formula  symmetry  method  remark  net magnetic moment μ [μB per atom]
K2Nb3SbO11  R-3c  r²SCAN  -  0.00
Ca4C3  P2/m  r²SCAN  -  0.05
Nb6C  P-1  r²SCAN  -  0.00
Ni2Rh2O5  P1  r2SCAN+U  -  0.07
Lu2ZrO5  P-1  r²SCAN  -  0.00
CrAgGe2  Amm2  r²SCAN  -  0.01
MgCd2Ge3P6  I-42d  HSE06  -  0.00
Au2ScRuO6  Pn-3  r²SCAN  -  0.20
TlAgCd6O8  Fm-3m  r²SCAN  -  0.00
Cr2GeTe3  P-3  r2SCAN+rVV10  the magnetic order is undecided  1.08
La4Mn3AlSi4B12  C222  r²SCAN  -  0.00
Hf3Si5  P-6m2  r²SCAN  -  0.00
Ta3VNi8Ga4  Pm-3m  r²SCAN  -  0.00
LiMgSc5V2N8  P2/m  r²SCAN  -  0.00
ZrSi3  Cmcm  r²SCAN  -  0.00
InNbF8  P21  r2SCAN+rVV10  -  0.00